First-principles data

RPBE run on Ga DB backed by three N atoms near the GaN(0001)/HfO2 interface, 0.7 Å into the GaN from interface 1, the Ga face, (0001), of GaN against HfO2, total charge 0, reaction: Ga• + NH3 → Ga-NH2 + H (remark: one path at one site in one model; the released atom ends up bonded, not free; not checked against measurements) finished: transition-state energy relative to the isolated neutral dangling bond and gas-phase NH3 = 2.18 eV